DFT results

## the reaction Al(Me-amd)(CH3)2* → Al(CH3)2* + Me-amd* on Al/Ir-terminated IrAl(110), Me-amd: N,N'-dimethylacetamidinate
optB88-vdW//rev-vdW-DF2 results
remark: the same calculation in rev-vdW-DF2 missed its lab check
E$_{TS}$ − E$_{IS}$, with the adsorbed reactant as initial state: 0.17 eV
apparent activation barrier, referenced to the gas-phase reactant: -1.83 eV

## amorphous InGaZnO$_4$ network, reaction In-O + H2O → In-OH + H-O of one molecule with one In-O bond, mean over 3 typical bonds
PBE0-D3(BJ) on r2SCAN+rVV10 geometries results
remark: the same calculation in r2SCAN+rVV10 missed its lab check on reaction energies; a learned potential made the glass; the search is unsure in glasses with a metal; at some sites the attacked bond doesn't fully break; at some sites the search may have missed a lower form
energy of reaction from the separated gas molecule and glass, negative when energetically favored: 0.88 eV

## aqueous conversion of [Ti(C2H4NO2)(OH)3(H2O)] (octahedral, singlet, ligand bound by 1 O on N and 1 carbonyl O, protonated at amide N) to [Ti(C2H4NO2)(OH)3] (trigonal bipyramidal, singlet, ligand bound by 1 O on N and 1 carbonyl O, protonated at amide N), balanced by liquid water; ligand, in any protonation state: acetohydroxamate
ωB97M-V/SMD//B3LYP-D4 with 12 explicit outer waters and a learned potential's vibrations results
remark: not checked against measurements; unsure by about 10 kJ/mol
ΔG° at 25 °C: 28.0 kJ mol⁻¹

## reaction Ta(N(CH3)2)3(NH3)* → Ta(N(CH3)2)2(NH3)* + N(CH3)2* on N-terminated ε-TaN(10-11)
rev-vdW-DF2 results
remark: this method missed its lab check
E$_{TS}$ − E$_{IS}$, with the adsorbed reactant as initial state: 0.44 eV

## elementary step CH$_3$C(C)CH$_2$* + * → CH$_3$C(C)CH* + H* on TaSi$_2$(10-12) with Si termination
harmonic transition-state theory on rev-vdW-DF2 results
remark: this method missed its lab check on barriers
lg(k$_{rev}$/s⁻¹) at 300 °C, site-normalised, unit coverages: 3.7

## R3m InGaZnO$_4$ with 25% of the Ga atoms replaced by Hf (3.1×10²¹ cm⁻³), crystal with Ga and Zn in separate layers, periodic array of neutral dopants, at the undoped r2SCAN lattice, no spin-orbit coupling
TASK on r2SCAN geometries results
remark: the same calculation in HSE06 missed its lab check
electron conductivity effective mass: 0.633 m₀
unscreened Drude plasma energy: 2.58 eV

## BiSbTe3 (P2/m), Ta on Bi's site, an ordered alloy
DD-RSH-CAM results
remark: an unsure finite-size correction; spin-orbit coupling matters here, and is left out; less sure for a partly filled d or f shell; a charge may not be stable; this method missed its lab check
ε(2+/1+) − E$_v$: 0.30 eV
E$_c$ − ε(2+/1+): 0.16 eV
ε(1+/0) − E$_v$: 0.39 eV
donor ionization energy (1+/0): 0.08 eV

## amorphous In-Ga-Zn oxide (In:Ga:Zn = 1:1:2), In atom (bonded to 5 O at 2.06 to 2.29 Å), defect-free, quenched sample 3
HSE06 on r2SCAN geometries results
remark: such values missed their lab check, which had only other elements; a learned potential made the glass
¹¹⁵In NMR quadrupolar coupling parameter C_Q: -311 MHz

## surface reaction Al(CH$_3$CH(CH$_2$)CH$_3$)3Br(ads) → Al(CH$_3$CH(CH$_2$)CH$_3$)3(ads) + Br(ads) on Al$_3$Ta(110) with Al termination
rev-vdW-DF2 results
transition-state Al–Br bond length for the bond being broken: 3.35 angstrom
ν$_{imag}$ of the transition state (magnitude, slab frozen): 32 1/cm
Bader charge on the adsorbate in the transition state (net): -0.89 e
zero-point energy correction to the forward activation energy: 0.03 eV

## ZB GaAs, As$_\text{Ga}$, charge +1, spin 1/2, about Td symmetry, nucleus: Ga with 4 As at 2.45 to 2.46 Å, 4.63 Å from the atom with the most spin, mean of 12 alike
DD-PBE0 on HSE06 geometries results
remark: the isotropic part lacks core polarization
A$_{iso}$(⁶⁹Ga): -0.89 MHz
anisotropic part (A∥ − a$_{iso}$)/2 of the ⁶⁹Ga hyperfine interaction: -0.09 MHz

## cubic InAs (F-43m, #216), intrinsic stacking fault (ISF) on (111), under 2% compressive biaxial strain in the plane, repeated every 50 Å
TASK on r2SCAN geometries results
remark: not checked against measurements; a shift away from the gap comes only from the repetition
calculated bandgap narrowing: -0.004 eV
ΔE$_v$ relative to the perfect crystal: 0.006 eV
conduction band minimum relative to that of the pristine bulk: 0.011 eV

## orthorhombic HfSi$_2$ (Cmcm, #63), Hf$_\text{i}$
PBEsol + transition-state theory with r2SCAN vibrations results
remark: the same calculation in r2SCAN missed its lab check on diffusion in compounds; its lowest form is Hf on Si's site plus Si interstitial; a lower path may exist
lg D of the migrating defect in the [100] direction (a axis), D in cm² s⁻¹, 300 °C: -11.4

## reaction MoCp2* + O* → Mo(Cp)* + cyclo[CH(O)CHCHCHCH]* on Mo(110)
RPBE//rev-vdW-DF2 results
remark: this method puts whole depositions too far uphill
Δ$_r$E for separately adsorbed species: 1.80 eV

## gas-phase dissociation ZrH(NHMe)3 → ZrH(NHMe)2 + NHMe
B2GP-PLYP-D3(BJ)//ωB97X-D3(BJ) results
remark: not checked against measurements
0 K bond dissociation energy: 4.18 eV

## gaseous Zr(O)H, name: hydridooxozirconium
binary-encounter-Bethe (BEB) theory on Hartree-Fock orbitals with an ωB97M-V threshold results
remark: not checked against measurements; Hartree-Fock's electronic state may differ from DFT's
electron-impact ionization rate constant (Maxwellian EEDF, T$_e$ = 2 eV): 7.5e-16 m³/s
electron-impact ionization rate constant (Maxwellian EEDF, T$_e$ = 3 eV): 3.7e-15 m³/s
electron-impact ionization rate constant (Maxwellian EEDF, T$_e$ = 5 eV): 1.7e-14 m³/s
electron-impact ionization rate constant (Maxwellian EEDF, T$_e$ = 10 eV): 6.4e-14 m³/s

## Mg-doped monoclinic Hf$_{0.5}$Zr$_{0.5}$O$_2$ (P21/c) with Mg on 3.12% of cation sites and charge-compensating vacancies on 1.56% of O sites, clamped to the polar phase's (001) plane at +1% biaxial strain, in its own lowest orientation, one quasi-random Zr16Hf15MgO63 cell
r2SCAN+rVV10 results
remark: not checked against measurements
shortest edge length of the pseudo-cubic unit cell: 5.088 angstrom
length of the middle pseudocubic axis: 5.229 angstrom
longest edge of the pseudocubic cell: 5.294 angstrom

## bixbyite In2O3 (Ia-3), interstitial Ag, in the lowest form on its migration path
HSE06 results
remark: not checked against measurements
lowest principal value of the defect elastic dipole, q = +1, Fermi energy at the valence-band maximum (expansion positive): 13.5 eV
intermediate principal component of the defect elastic dipole in charge state +1, Fermi energy at the valence-band maximum, positive for a defect that expands the host: 17.1 eV
maximum eigenvalue of the elastic dipole tensor P$_{ij}$ for q = +1 and E$_F$ = E$_{VBM}$ (positive = expansive): 17.1 eV

## the reaction Al(CH3)(Cp)* → Al(CH3)* + (Cp)* on Al-terminated RuAl(100)
rev-vdW-DF2 results
remark: this method puts whole depositions too far uphill
Δ$_r$E for separately adsorbed species: 0.36 eV

## Si (Fd-3m), Te on Si's site at the 90° Shockley partial, Burgers vector 1/6⟨112⟩, line along ⟨110⟩, glide plane (111), core structure: glide set, with the double-period reconstruction, one defect per 15.4 Å of line
r²SCAN results
remark: this method missed its lab check
binding energy to the dislocation (positive = attractive) at a Fermi level 0.07 eV above the VBM: 0.41 eV
binding energy to the dislocation (positive = attractive) at a Fermi level 0.59 eV above the VBM: 0.93 eV

## tetragonal (P42/nmc) Hf0.5Zr0.5O2 with Sc on 6.25% of the cation sites and F on 3.12% of the anion sites, stress-free, one quasi-random Hf15Zr15Sc2O62F2 cell
LDA results
remark: the same calculation in r2SCAN+rVV10 missed its lab check; the cell is held, and may deform if free
mean strain-clamped static permittivity, electronic plus ionic: 47.3
lowest principal static dielectric constant at constant strain: 19.5
intermediate principal static κ at fixed strain: 56.4
largest principal static dielectric constant at fixed strain: 65.9

## polar orthorhombic (Pca21) Hf$_{0.5}$Zr$_{0.5}$O$_2$ with Ba on 3.12% of the cation sites and compensating vacancies on 1.56% of the O sites, (001) film at -1% biaxial strain, one quasi-random Zr16Hf15BaO63 cell
r²SCAN results
remark: not checked against measurements
mean strain-clamped static permittivity, electronic plus ionic: 23.1
through-thickness static dielectric constant at fixed strain: 25.0
average high-frequency dielectric constant ε$_∞$: 4.86
ε$_{aa}$(0) at fixed strain, a being the long axis: 20.3
ε$_{22}$^S (static): 23.8
polar-axis (c) static dielectric constant, strain-clamped: 25.0

## tetragonal BaTiO3 (P4mm), Ni on Ti's site, with the pure elements as reservoirs
rev-vdW-DF2 with HSE06 band edges results
remark: the perfect host is probably unstable at 0 K; not checked against measurements
formation energy ΔE$_f$ with the Fermi level at the center of the bandgap: 7.85 eV
stable charge state q at midgap E$_F$: -2 e

## gas-phase dissociation SiMe3(NH2)⁺ → SiMe3⁺ + NH2
ωB97M-V//ωB97X-D3(BJ) results
remark: not checked against measurements
dissociation energy (T = 0 K): 2.00 eV

## (110) 180° DW in polar Pca21-phase HfO$_2$, a twin that exchanges a and b, by the operation (b,a,-c)
HSE06 on r2SCAN+rVV10 geometries results
remark: not checked against measurements
domain-wall energy: 508 mJ/m²
barrier to translate the whole wall by one step with each O remaining in its original cation tetrahedron: 105.8 mJ/m²